Calculated properties

Task: estimate the MACE-MPA-0 (machine-learned potential) result for the Mg3H2Cl4(100) surface (I4/mmm, tetragonal) (14.6 Å film).
Answer: surface energy γ 0.08 J/m2

Task: estimate the r²SCAN result for the In2AuNi2(11-20) surface (P3m1, trigonal) (8.6 Å film) (remark: doubtful: it includes the strain energy of another functional's geometry).
Answer: surface energy γ 1.09 J/m2